Calculated properties

Compound	Case	Method	Remark	Result
R3m γ-InSe with 6.25% N_Se (N concentration 1.1×10²¹ cm⁻³)	layered bulk, periodic neutral impurities, site with 3 In neighbors in the layer's upper half (z), cell held at the host r2SCAN+rVV10 lattice, point group 3m at the dopant, SOC neglected	LAK on r2SCAN+rVV10 geometries	not checked against measurements; another form is close in energy, and other methods may prefer it; its carriers are neither clearly free nor bound; the valence band edge is ill-defined	calculated center of gravity of the minority-spin in-gap impurity band relative to the valence-band maximum 0.28 eV; calculated low-energy edge of the spin-minority impurity band (IB) in the forbidden gap, measured from the VB top 0.01 eV; calculated in-gap impurity band (IB) upper edge for minority spin (VBM = 0) 0.38 eV; filling fraction of the minority-spin dopant-induced band in the bandgap 0.0 %; projection of the spin-down (minority) in-gap impurity band onto the N atom 43 %; contribution from the neighbours of N to the impurity band in the band gap (minority spin) 10 %
Ge-doped InAlP2 (P4̅m2), 3.12% Ge_P, 6.8×10²⁰ cm⁻³	ordered alloy phase, periodic dopants in the neutral charge state, undoped r2SCAN lattice vectors, spin-orbit effects omitted	TASK on r2SCAN geometries	not checked against measurements; the valence band edge is ill-defined	calculated center of gravity of the minority-spin in-gap impurity band relative to the valence-band maximum 0.57 eV; calculated low-energy edge of the spin-minority impurity band (IB) in the forbidden gap, measured from the VB top 0.48 eV; calculated in-gap impurity band (IB) upper edge for minority spin (VBM = 0) 0.73 eV; filling fraction of the minority-spin dopant-induced band in the bandgap 0.0 %; projection of the spin-down (minority) in-gap impurity band onto the Ge atom 28 %; contribution from the neighbours of Ge to the impurity band in the band gap (minority spin) 25 %